Simulation summary

ordered Mg0.75Cd0.25Te [P-43m], Si at an interstitial site (Si_i), atomically ordered alloy by r2SCAN+rVV10 (remark: the spin is unsure; a lower state may be missing; the guest may have taken a host atom's site) => unpaired-spin count for q = +4 0.0
Si2CN4 [Aea2], Li on the Si site (LiSi) by r²SCAN => unpaired-spin count for q = -1 0.0, unpaired-spin count for q = -2 1, unpaired-spin count for q = -3 0.0
orthorhombic YF3 [Pnma], H on F's site, on the 8d site with 3 Y + 8 F neighbours at a mean 2.55 Å by r²SCAN => unpaired-spin count for q = +2 0.0, unpaired-spin count for q = 0 0.0, unpaired-spin count for q = -1 1, unpaired-spin count for q = -2 0.0, unpaired-spin count for q = -3 1, unpaired-spin count for q = -4 0.0
alpha-TeO2 [P41212], Pt on Te's site by r²SCAN (remark: the spin is unsure) => unpaired-spin count for q = +2 0.0, unpaired-spin count for q = +1 1, unpaired-spin count for q = 0 2, unpaired-spin count for q = -1 1, unpaired-spin count for q = -2 0.0, unpaired-spin count for q = -4 0.0
Al4Sb3As [P-43m], Ge on Sb's site, an ordered alloy by r2SCAN+rVV10 => unpaired-spin count for q = 0 1, unpaired-spin count for q = -1 0.0, on-site magnetic moment of Ge in the 0 charge state, integrated over the PAW sphere 0.14 μB
MgZn3Se4 [P-43m], P on Se's site, an ordered alloy by r²SCAN => unpaired-spin count for q = +2 1, unpaired-spin count for q = +1 0.0, unpaired-spin count for q = 0 1, unpaired-spin count for q = -1 0.0, on-site magnetic moment of P in the +2 charge state, integrated over the PAW sphere 0.26 μB
monoclinic HfO2 [P21/c], Re on Hf's site by r²SCAN (remark: the spin is unsure) => unpaired-spin count for q = -5 0.0, on-site magnetic moment of Re in the -4 charge state, integrated over the PAW sphere 0.90 μB
Cu2O [Pn-3m], interstitial Ag by r²SCAN (remark: the spin is unsure; a lower state may be missing) => unpaired-spin count for q = +1 0.0, unpaired-spin count for q = 0 1